When SiH2(NEt2)2 adsorbed on Si0.5Ge0.5(100), with OH on each dimer's Si and H on its Ge, on alternate sides of the row (coverage 0.41 per nm², intact) is calculated with r2SCAN+rVV10 (remark: one random arrangement of the alloy), the distortion energy of the surface on adsorption is 0.16 eV, the adsorbate contribution to the deformation energy is 0.17 eV, the ΔE_int of the deformed adsorbate and slab is -1.20 eV and the nonlocal dispersion component of E_ads is -0.51 eV.

We ran r2SCAN+rVV10 on hydroxylated β-Ga2O3(010) (5.8 terminal + 5.8 bridging OH per nm²) with adsorbed H2O2 (molecular adsorption, coverage 0.73 nm⁻²) and found that its distortion energy of the surface on adsorption is 0.25 eV, its adsorbate contribution to the deformation energy is 0.04 eV, its ΔE_int of the deformed adsorbate and slab is -1.52 eV, its nonlocal dispersion component of E_ads is -0.23 eV, its ΔZPVE upon adsorption is 0.09 eV and its highest harmonic ν̃ of the adsorbate is 3382 cm⁻¹.

When H-capped diamond(111) (one H on every first-layer C) with adsorbed WF6 (molecular adsorption, coverage 1.14 nm⁻²) is calculated with r2SCAN+rVV10 (remark: the gap nearly closes, so it's sensitive to the cell and method), the distortion energy of the surface on adsorption is 0.01 eV, the adsorbate contribution to the deformation energy is 0.04 eV, the ΔE_int of the deformed adsorbate and slab is -0.50 eV and the nonlocal dispersion component of E_ads is -0.22 eV.

We ran r2SCAN+rVV10 on acetylacetone (enol) adsorbed on bare Ge(111), with adatoms and rest atoms (2×2) (coverage 0.60 per nm², intact) and found that its distortion energy of the surface on adsorption is 0.61 eV, its adsorbate contribution to the deformation energy is 1.94 eV, its ΔE_int of the deformed adsorbate and slab is -3.25 eV and its nonlocal dispersion component of E_ads is -0.43 eV.

When C2H6 adsorbate on a bare hexagonal La2O3(0001) slab (molecular adsorption, coverage 0.83 nm⁻²) is calculated with r2SCAN+rVV10, the distortion energy of the surface on adsorption is 0.00 eV, the adsorbate contribution to the deformation energy is 0.00 eV, the ΔE_int of the deformed adsorbate and slab is -0.29 eV and the nonlocal dispersion component of E_ads is -0.17 eV.

We ran r2SCAN+rVV10 on Si2H6 adsorbed on chlorinated monoclinic HfO2(-111), with 2.3 terminal Cl and 6.9 bridging Cl per nm² (coverage 0.76 per nm², intact) and found that its distortion energy of the surface on adsorption is 0.00 eV, its adsorbate contribution to the deformation energy is 0.00 eV, its ΔE_int of the deformed adsorbate and slab is -0.29 eV and its nonlocal dispersion component of E_ads is -0.22 eV.

When acetic acid adsorbed on GaAs(110), with one OH on each top Ga and one H on each top As (molecular adsorption, coverage 0.74 nm⁻²) is calculated with r2SCAN+rVV10 (remark: the surface is metastable, as it has a lower form), the distortion energy of the surface on adsorption is 0.17 eV, the adsorbate contribution to the deformation energy is 0.11 eV, the ΔE_int of the deformed adsorbate and slab is -1.24 eV and the nonlocal dispersion component of E_ads is -0.23 eV.

When atomic N adsorbed on bare tetragonal W2N(001), of the β-Mo2N type (surface concentration 0.68E14 cm-2) is calculated with r2SCAN+rVV10 (remark: the surface is metastable, as it has a lower form), the distortion energy of the surface on adsorption is 0.63 eV, the ΔE_int of the deformed adsorbate and slab is -6.49 eV, the nonlocal dispersion component of E_ads is -0.12 eV, the ΔZPVE upon adsorption is 0.08 eV and the highest harmonic ν̃ of the adsorbate is 555 cm⁻¹.

We ran r2SCAN+rVV10 on HBr on the α-cristobalite SiO2(101) facet with 4.9 Si–H bonds per nm² (molecular adsorption, coverage 0.61 nm⁻²) and found that its distortion energy of the surface on adsorption is 0.02 eV, its adsorbate contribution to the deformation energy is 0.00 eV, its ΔE_int of the deformed adsorbate and slab is -0.27 eV, its nonlocal dispersion component of E_ads is -0.11 eV, its ΔZPVE upon adsorption is 0.04 eV and its highest harmonic ν̃ of the adsorbate is 2495 cm⁻¹.

We ran r2SCAN+rVV10 on CH4 on chlorinated α-Al2O3(0001) (5.1 nm⁻² terminal Cl, 5.1 nm⁻² bridging OH) (molecular adsorption, coverage 0.73 nm⁻²) and found that its distortion energy of the surface on adsorption is 0.00 eV, its adsorbate contribution to the deformation energy is 0.00 eV, its ΔE_int of the deformed adsorbate and slab is -0.08 eV, its nonlocal dispersion component of E_ads is -0.06 eV, its ΔZPVE upon adsorption is 0.02 eV and its highest harmonic ν̃ of the adsorbate is 3146 cm⁻¹.

We ran r2SCAN+rVV10 on AlMe2(OiPr) adsorbed on hydroxylated bixbyite In2O3(111), with 3.4 bridging OH per nm² (molecular adsorption, coverage 0.56 nm⁻²) and found that its distortion energy of the surface on adsorption is 0.54 eV, its adsorbate contribution to the deformation energy is 1.07 eV, its ΔE_int of the deformed adsorbate and slab is -4.69 eV and its nonlocal dispersion component of E_ads is -0.63 eV.

We ran r2SCAN+rVV10 on hexafluoroacetylacetone (enol form) adsorbed on clean Cu(100) (molecular adsorption, coverage 0.99 nm⁻²) and found that its distortion energy of the surface on adsorption is 0.17 eV, its adsorbate contribution to the deformation energy is 2.07 eV, its ΔE_int of the deformed adsorbate and slab is -3.82 eV and its nonlocal dispersion component of E_ads is -0.73 eV.